Simulation summary

Q: What does r2SCAN+rVV10 give for monoclinic In$_{2}$NbCl$_{6}$ [P2$_{1}$/c, monoclinic]?
A: The absolute value of the nuclear quadrupole coupling constant of niobium is 76.5 MHz and the highest nuclear quadrupole resonance frequency of niobium is 12.7 MHz.

Task: estimate the DFT (r2SCAN) result for Ti9ZnGa2 [P4/mmm].
Answer: absolute value of the nuclear quadrupole coupling constant of gallium 1.98 MHz and highest nuclear quadrupole resonance frequency of gallium 0.990 MHz

Q: What does DFT (r2SCAN) give for orthorhombic CsTc$_{2}$F$_{11}$ [Ibam, orthorhombic]?
A: The absolute value of the nuclear quadrupole coupling constant of technetium is 22.9 MHz and the highest nuclear quadrupole resonance frequency of technetium is 3.81 MHz.

Task: estimate the DFT (r2SCAN) result for monoclinic CaLaN$_{4}$ [C2, monoclinic].
Answer: absolute value of the nuclear quadrupole coupling constant of lanthanum 39.1 MHz and highest nuclear quadrupole resonance frequency of lanthanum 8.20 MHz

Task: estimate the DFT (r2SCAN) result for Zr3NiPdAuAl3 [P-6].
Answer: absolute value of the nuclear quadrupole coupling constant of nickel 10.9 MHz, highest nuclear quadrupole resonance frequency of nickel 5.45 MHz, palladium electric field gradient (V$_{zz}$) 3.10 ×10²¹ V/m², EFG asymmetry parameter η at the Pd site 0.00, absolute value of the nuclear quadrupole coupling constant of palladium 49.4 MHz and highest nuclear quadrupole resonance frequency of palladium 14.8 MHz

Q: What does r2SCAN+rVV10 give for monoclinic HfTaTe$_{4}$ [C2/m, monoclinic]?
A: The absolute value of the nuclear quadrupole coupling constant of tantalum is 1264 MHz and the highest nuclear quadrupole resonance frequency of tantalum is 268 MHz.

Task: estimate the r2SCAN+rVV10 result for rhombohedral CuZnTe$_{2}$ [R3m, rhombohedral].
Answer: absolute value of the nuclear quadrupole coupling constant of zinc 0.523 MHz and highest nuclear quadrupole resonance frequency of zinc 0.157 MHz

Q: What does DFT (r2SCAN) give for ThPaNi2As2 [P-3m1]?
A: The absolute value of the nuclear quadrupole coupling constant of nickel is 1.17 MHz, the highest nuclear quadrupole resonance frequency of nickel is 0.583 MHz, the arsenic electric field gradient (V$_{zz}$) is -2.75 ×10²¹ V/m², the EFG asymmetry parameter η at the As site is 0.00, the absolute value of the nuclear quadrupole coupling constant of arsenic is 20.7 MHz and the highest nuclear quadrupole resonance frequency of arsenic is 10.3 MHz.

Task: estimate the r2SCAN+U result for rhombohedral Bi$_{2}$ZnCoO$_{6}$ [R3, rhombohedral].
Answer: absolute value of the nuclear quadrupole coupling constant of cobalt 12.8 MHz and highest nuclear quadrupole resonance frequency of cobalt 2.73 MHz

Task: estimate the DFT (r2SCAN) result for tetragonal Y$_{2}$ScGaN [P4/mmm, tetragonal].
Answer: absolute value of the nuclear quadrupole coupling constant of nitrogen 0.045 MHz and highest nuclear quadrupole resonance frequency of nitrogen 0.034 MHz

Task: estimate the DFT (r2SCAN) result for tetragonal Sc$_{2}$Mg$_{2}$AgAu$_{2}$Zn [P-4m2, tetragonal].
Answer: absolute value of the nuclear quadrupole coupling constant of magnesium 0.726 MHz and highest nuclear quadrupole resonance frequency of magnesium 0.200 MHz

Task: estimate the DFT (r2SCAN) result for DyZnGa [P63/mmc].
Answer: absolute value of the nuclear quadrupole coupling constant of gallium 17.7 MHz and highest nuclear quadrupole resonance frequency of gallium 8.84 MHz